Computed values

[PBEsol] BiSbSeTe2 (Cm), (010) surface, 8.5 Å film: ionisation energy = 4.74 eV
[PBEsol] ZrP2 (Pnma): formation energy = -1.11 eV per atom
[r2SCAN] MgCa3Te8 (R-3, rhombohedral): V/N = 34.4 Å^3/atom
[HSE06] Al6AsP2Sb3 (Cm, monoclinic): theoretical E_gap = 1.08 eV
[PBE] triclinic ruthenium tetraphosphide(001) surface, 11.7 Å film: specific surface energy = 1.40 J/m^2
[PBEsol] Zn3CdS2Se2 (Cmm2, orthorhombic), neutral antisite Zn on the Cd sublattice, 32-atom cell, from the pure elements: E_form = -0.35 eV
[PBE+D3(BJ)] monoclinic diarsenic triselenide (P21/c, monoclinic), isolated sheet, 3 layers: energy of cleavage = 0.47 J/m^2
[PBE] gallium monoarsenide(11-20) surface (P63/mmc, hexagonal), 7.5 Å film: theoretical E_gap = 0.00 eV [experiment: bulk GaAs (F-43m): band gap 1.5 eV (0 K)]
[LAK] Si4Ge3Sn (P3m1): density of states N(E) averaged over approximately E_F ± 0.4 eV = 0.039 states/eV per atom
[r2SCAN] chalcopyrite magnesium germanium diarsenide(110) surface, 4.2 Å film: EA = 4.29 eV
[HSE06@PBE] Cd2SSe (R3m), (11-20) surface, 6.4 Å film: ionisation energy = 6.38 eV
[PBE] NbTi3Si4 (Pmmm, orthorhombic): V/N = 15.1 Å^3/atom